First-principles data

MgZnO2 (Pmc21) with Nb on 6.25% of the Mg sites (1.3×10²¹ cm⁻³) (ordered alloy, periodic array of neutral dopants, at the undoped r2SCAN lattice, no spin-orbit coupling) was studied in DFT-r2SCAN (remark: not checked against measurements), where its first moment of the minority-spin Nb d-derived conduction-band level, measured from the VBM equals 5.68 eV, its minority-spin Nb d conduction-band level bottom above the VBM equals 5.23 eV, its upper band edge of the Nb d level (minority spin) in the CB above the VB edge equals 6.80 eV, its filling fraction of the minority-spin Nb d level resonant with the conduction band equals 0.0 % and its Nb-projected weight of the minority-spin Nb d level within the conduction band equals 57 %.